RuCu2 [P-3m1, No. 164] was studied in HISS, where its calculated band gap equals 0.00 eV.
Within r²SCAN, NaAg3Cl3Br [P4/mmm, No. 123] is found to have an effective mass of electrons of 0.29 m0.
AgZn2InSe4 [I-42m, No. 121] (at the lattice parameters of AgZn2InS4) was studied in PBEsol+D3(BJ), where its calculated direct gap Eg,dir equals 1.017 eV.
Within HSE06, SrCa2Cu [P4mm, No. 99] is found to have a density of states N(E) averaged over approximately EF ± 0.2 eV of 0.791 states/eV per atom and a Fermi-surface average of vF of 3.766 10⁵ m/s.
Ca2PtSe [P4/mmm, No. 123] was studied in WC+SOC, where its reciprocal of the direction-averaged inverse hole effective mass equals 0.250 m0.
RbMgN3O6 [R3] was studied in PBEsol (remark: without LO-TO splitting), where its top zone-centre optical mode equals 1386 1/cm.
Ag3SnF7 [Cm] was studied in PBE0, where its calculated band gap equals 3.45 eV.
L12 TiPt3 [Pm-3m, No. 221] (at a pressure of 12 GPa) was studied in r2SCAN+rVV10, where its density of states N(E) averaged over approximately EF ± 0.2 eV equals 0.349 states/eV per atom and its Fermi-surface average of vF equals 2.971 10⁵ m/s.
Within TM, YTaSbO [P4/nmm, No. 129] is found to have a density of states N(E) averaged over approximately EF ± 0.2 eV of 0.500 states/eV per atom.
Within HISS, VS2 [R3m, No. 160] (uniaxially strained by -1.2% along [1-100]) is found to have a largest on-site spin moment of 1.114 μ_B.
HfTi2InC [P4/mmm, No. 123] was studied in HSE06, where its formation energy from the elements equals -0.59 eV atom⁻¹.
Within r²SCAN, In2GaAl3P6 [P3m1, No. 156] is found to have an effective mass of electrons of 0.19 m0.
TaAsS [P21/c] was studied in SevenNet-0 (machine-learned potential) (remark: doubtful: it relaxed to a cell whose proportions differ from the given one's by over 8%), where its frequency of the lowest Γ-point optical mode (negative values denote imaginary frequencies) equals 23.84 1/cm.
Within HSE06, PdBr4 [I41md] (remark: doubtful: it relaxed to a cell whose proportions differ from the given one's by over 8%) is found to have a calculated direct gap Eg,dir of 0.615 eV.
Ti6PdPb [Pm-3, No. 200] was studied in PBEsol, where its calculated band gap equals 0.00 eV.
Mo3S5Te [P3m1, No. 156] was studied in r2SCAN+rVV10, where its density of states N(E) averaged over approximately EF ± 0.2 eV equals 0.331 states/eV per atom.